orthorhombic MnCo₂As (Cmcm, #63), (010) face | r2SCAN | surface energy per unit area: 0.72 J/m^2
monoclinic HfTiSbSe₆ (C2/m, #12) | r2SCAN+rVV10 | computed E_gap: 0.13 eV
rhombohedral SrGa₂TiO₆ (R3m, #160), non-spin-polarized | r2SCAN | average volume per atom: 11.3 Å³ per atom
monoclinic LaAu₃Zn₅ (P2₁/m, #11) | r2SCAN | theoretical density: 10.64 g/cc | energy above the lowest-energy combination of other phases: 7 meV/atom | cohesive energy per atom: 2.85 eV atom⁻¹ | DOS(EF): 0.41 per eV per atom
VSe (R-3m) | r2SCAN+rVV10 | enthalpy of formation: -0.95 eV atom⁻¹
BeMn2F6 (C2/c) | r2SCAN+U | theoretical density: 3.77 g/cc | energy above the lowest-energy combination of other phases: 45 meV/atom
cubic TiMnOsAl (F4̄3m, #216) | r2SCAN+rVV10 | maximum on-site magnetic moment: 3.16 μB | μ_0M_s: 0.00 T | absolute spin polarisation at the Fermi level: 0.00 % | energy of the lowest non-ferromagnetic order relative to the ferromagnetic state: -19 meV per magnetic atom
V2AlAs3 (P3m1) | r2SCAN+rVV10 | theoretical density: 5.24 g/cc | cohesive energy per atom: 4.27 eV atom⁻¹ | DOS(EF): 0.432 per eV per atom
monoclinic Sr₂Ge₃ (C2/m, #12) | r2SCAN | average volume per atom: 28.7 Å³ per atom
tetragonal Cr₂TiNb₁₆VO₁₄ (P4/mmm, #123), double counting: following, bands: pbesol, kelvin: 600 | PBEsol+DMFT at 600 K | magnetic-ion contribution to the states at the poorer edge of the DMFT gap (0 if there is no gap or a wide band sets it): 0.00 %
orthorhombic Ta₂Mn₃Fe (Cmcm, #63) | r2SCAN | maximum on-site magnetic moment: 2.25 μB | μ_0M_s: 0.25 T | absolute spin polarisation at the Fermi level: 30 % | energy of the lowest non-ferromagnetic order relative to the ferromagnetic state: -36 meV per magnetic atom
triclinic Zr₂WN₄ (P1̄, #2) | HSE06 | computed E_gap: 0.54 eV